Calculated properties

Formula; Space group; System; Theory; Remark; Result
m-ZrO₂; -; carbon incorporated on the oxygen sublattice neighboring gallium incorporated on the zirconium sublattice (CO–GaZr), charge 0, spin 1/2, on the O site with 3 Zr at a mean 2.09 Å, about C1 symmetry, nucleus: O with 3 Zr at 2.03 to 2.18 Å, 2.98 Å from the atom with the most spin; DD-PBE0 on HSE06 geometries; this charge is never the stable one; "isotropic ¹⁷O hyperfine constant A_iso -6.68 MHz; uniaxial hyperfine constant b of the oxygen-17 nucleus (A∥ = a + 2b) -2.46 MHz; CQ(¹⁷O) 0.68 MHz; local spin population from Voronoi analysis 0.019 electrons"
TiO₂; No. 141; anatase, shear system (001)[010], all other stress components zero; DFT (r2SCAN); past the first instability in r2SCAN; "d_min(Ti–O) at peak stress (neighbor pairs of the unstrained lattice) 1.88 Å; largest separation of initially neighbouring titanium and oxygen atoms at the highest stress reached 2.26 Å"
the reaction SiH3Cl* → SiH3* + Cl* on Si-terminated NiSi2(111) precovered with 15.6 Ni per nm²; -; 1.15 nm² cell; optB88-vdW//rev-vdW-DF2; not checked against measurements; reaction energy for separately adsorbed reactants and products -0.07 eV
o-phase Hf₀.₅Zr₀.₅O₂ with W(001) top and bottom electrodes; -; "O atom (bonded to 1 Hf at 1.98 Å and 1 Zr at 1.99 Å with an angle of 153°; 2.8 Å from the defect's centre; 4.2 Å into the orthorhombic Hf0.5Zr0.5O2 from the electrode's outer plane that the polarization points away from) at N on O's site (1.8 Å into the orthorhombic Hf0.5Zr0.5O2 from the electrode's outer plane that the polarization points away from) in a stack"; LAK ΔSCF on r2SCAN geometries; "atoms' shifts narrowly missed their lab check; one small model of the interface; the oxide's binding energies are probably too high"; O 1s BE (vs. EF, calibrated to one measured line) 530.15 eV